First-principles data

Q: What does the RPA on a reaction (on r2SCAN's orbitals) give for RhPtZn2 in Fm-3m (reaction: release_Zn)?
A: The ΔE_rxn (RPA) for loss of Zn(s) is 1.01 eV per Zn atom.

Q: What does the RPA on a reaction (on r2SCAN's orbitals, with some energies from r2SCAN) give for Zn₂AuInO₄ in P6₃/mmc, hexagonal (remark: with the correction of another form of a product)?
A: The ΔE_rxn (RPA) for loss of Zn(s) is 3.32 eV per Zn atom.

Q: What does the RPA on a reaction (on r2SCAN's orbitals) give for Rh₄Zn₃Ge in Im3̄m, cubic (reaction: release_Zn)?
A: The ΔE_rxn (RPA) for loss of Zn(s) is 0.95 eV per Zn atom.